Simulation summary

[HSE] trigonal SrGeTeO6 [P312, No. 149], neutral point defect V_{O}: change of the net moment by a vacancy = 0.00 μB